Simulation summary

[OFR2] LaRhSn2 in Cmcm: density of states within about 0.2 eV of the Fermi energy = 0.482 states/eV per atom